Calculated properties

According to HSE06, a vacancy of Ca in CaF2 in Fm-3m (in its lowest form at each charge) (remark: not checked against measurements) has a diagonal component of the isotropic elastic dipole tensor, P11 = P22 = P33 (charge state -2, EF at VBM, positive for lattice expansion) of 9.7 eV. According to r²SCAN+rVV10, (0001)-oriented WZ Al₀.₆₇Sc₀.₃₃N between two shorted SrMoO₃(001) electrodes terminated by MoO₂ planes (8 cation planes thick, ordered alloy with zigzag chains of the rarer cation, cubic perovskite SrMoO3 strained to fit the film, single domain, polarity named as it started, at the interface that the polarization points toward) (remark: not checked against measurements; the film didn't stay uniform, so its phase and any polarization are only the starting ones; an electrode reconstructed; an interface reacted) has a number of contacts per unit area between film Al and electrode O atoms of 7.2 per nm², a shortest Al(film)–O(electrode) distance of 1.86 angstrom, an average length of interfacial contacts between Al atoms of the film and O atoms of the electrode of 1.89 angstrom, a number of contacts per unit area between film Sc and electrode O atoms of 4.8 per nm², a shortest Sc(film)–O(electrode) distance of 2.15 angstrom and an average length of interfacial contacts between Sc atoms of the film and O atoms of the electrode of 2.25 angstrom. According to B2GP-PLYP-D3(BJ)//ωB97X-D3(BJ), gaseous MoO2I (name: iododioxomolybdenum) (remark: not checked against measurements; spin-contaminated; probably a little low, as the bonds to iodine come out too short) has a first VDE of the corresponding monoanion of 2.78 eV. At the CCSD(T)//PBE0-D3(BJ) level, the gas-phase reaction In(NMe2)(OH)2 → In(OH)2 + NMe2 (remark: not checked against measurements) shows a ΔH_diss(298 K) of the bond of 231.4 kJ/mol. According to HSE06, the point defect C(O) in ordered Hf₀.₅Zr₀.₅O₂ in Pc (polar orthorhombic phase, Hf and Zr in alternate (001) planes, charge +1, spin 1/2, on the O site with 2 Hf and 2 Zr at a mean 2.19 Å, about C1 symmetry, nucleus: Zr with 7 O at 2.04 to 2.27 Å, 4.52 Å from the atom with the most spin) (remark: this charge is never the stable one; the isotropic part is numerically unsure by about 3 MHz; the isotropic part lacks core polarization) has a ⁹¹Zr Fermi contact term A_iso of -7.98 MHz. According to ωB97X-D3(BJ), gaseous Rh(MeCp)(cod)⁻ (doublet, anion of: (1,5-cyclooctadiene)(methylcyclopentadienyl)rhodium) (remark: the ion is at best metastable) has a zero-point vibrational energy (ZPVE) of 7.916 eV. According to r²SCAN+rVV10, the band of the bend of GeH bonded to three Ge (16 modes per cell) on dimerized Ge(100) slab (2×1 reconstruction, one terminal H per dimer atom) (1.3 nm² per periodic cell) has a lowest harmonic normal-mode frequency within the band of 538 cm^-1 and a highest harmonic normal-mode frequency within the band of 566 cm^-1. According to PBEsol, O diffusion along the Σ3 (111)[1-10] symmetric tilt grain boundary in fcc Cu (remark: the same calculation in r2SCAN missed its lab check) has a relative energy of substitutional O, referenced to the most stable O state there of 0.33 eV and a ΔE(O_i) relative to the most stable O state there of 0.00 eV. According to r²SCAN+rVV10, 6.25 cat.% Gd + 3.12 cat.% Si co-doped tetragonal HfO₂ (P42/nmc) with compensating O vacancies on 1.56% of O sites (unstressed, disorder represented by a single Hf₂₉Gd₂SiO₆₃ quasirandom cell) (remark: the tetragonal cell is distorted, and is tetragonal only on average; the atoms moved further after the cell was relaxed, which leaves some stress) has an effective coordination number (ECN) of Gd of 7.9, a mean bond distance of Gd to its bonded neighbours of 2.352 angstrom, an effective coordination number (ECN) of Hf of 6.6, a mean bond distance of Hf to its bonded neighbours of 2.129 angstrom, an effective coordination number (ECN) of Si of 4.0 and a mean bond distance of Si to its bonded neighbours of 1.661 angstrom. At the PBEsol on rescaled r²SCAN geometries level, a suspended (010)-oriented film, 1.84 nm in thickness, of NiSi in Pnma (11-atomic-layer slab, ordered O adsorption on the top side at a coverage of 3.5 × 10¹⁴ atoms/cm², conduction along [100] at 300 K) (remark: not checked against measurements) shows a G_ball/W (ΔEF = -0.2 eV) of 10.5 G₀/nm, a G_ball/W (ΔEF = -0.1 eV) of 11.1 G₀/nm, a G_ball/W (ΔEF = +0.1 eV) of 12.5 G₀/nm and a G_ball/W (ΔEF = +0.2 eV) of 12.9 G₀/nm. According to transition-state theory on rev-vdW-DF2//r²SCAN+rVV10, the reaction [C2H3O2]* + Ru(cymene)(chd) → [C2H3O2]Ru(cymene)* + chd (Ru(cymene)(chd) = (1,3-cyclohexadiene)(p-cymene)ruthenium) at a full inhibitor layer of acetic acid (bound by AcOH → C2H3O2* + ½ H2; 7.6 per nm²) on clean (0001) facet of Ru (1.57 nm² surface unit cell, gas-phase pressure of 10 Pa) (remark: not checked against measurements; from a constrained structure, not a true saddle; the constraint may raise the top; with estimated vibrations) has an Arrhenius activation energy of the surface reaction starting from the adsorbed state at 250 °C of 3.06 eV, a log10(k/s⁻¹) from the adsorbed state at 250 °C of -17.2 and a log10 of the probability of reaction per gas-surface collision at 250 °C of -33.0. At the r2SCAN level, an O atom (bonded to 3 In and 2 Zn; 3.25 Å from the defect) at an O vacancy (charge 0; the missing O was bonded to 4 In; nearest metals In at 1.7 Å, In at 2.2 Å, In at 2.3 Å, In at 2.6 Å and Zn at 3.1 Å) in amorphous ternary oxide containing indium and zinc in a mole ratio of 1 to 1 (remark: not checked against measurements; a learned potential made the glass; includes a lasting rearrangement of the glass; with the core hole its sign may differ) shows an initial-state contribution to the O 1s binding energy shift from the average over O atoms in the defect-free film of -0.11 eV and an O 1s binding energy shift in the initial-state approximation, relative to the same atom without the defect of -0.16 eV. At the PBEsol on r²SCAN geometries level, an extra Li atom in organosilicate glass (SiCOH) with one methyl group to three Si (Fermi level at mid-gap) (remark: not checked against measurements; the glass is a bond-switching model) shows a thermodynamically stable charge state of 1 e. According to r²SCAN-D4/SMD//B3LYP-D4, Si–Ge bond cleavage in Si(OH)₃-GeH₃ (a cluster model of SiGe) by OH⁻ in aqueous solution (with 3 extra explicit water molecules and 1 M etchant, via an associative route) (remark: this method missed its lab check) has a G(product complex) − G(separated reactants) at 25 °C of -102.4 kJ/mol. According to ωB97M-V//ωB97X-D3(BJ), the Rh(PF₃) + PF₃ dissociation channel of the isolated Rh(PF₃)₂ molecule (remark: not checked against measurements) has a BDE(0 K) of 1.29 eV. According to RPBE//rev-vdW-DF2, Al(CH₂CHCH₂)(C₂H₅) adsorbed on the Al/Ni-terminated NiAl(110) surface (remark: the same calculation in rev-vdW-DF2 missed its lab check) has a formation energy E_f with respect to solid aluminum and gaseous CH₄ and H₂ of 4.77 eV.